First-principles data

Crystal & Symmetry & Method & Result \\
\hline
IrPtZn$_{2}$ & No. 123 & r2SCAN & enthalpy of formation -0.42 eV/atom \\
BaPb$_{2}$As$_{2}$ & No. 166 & vdW-DF3-opt2 & vacuum-level shift from one side of a freestanding layer to the other 0.00 eV \\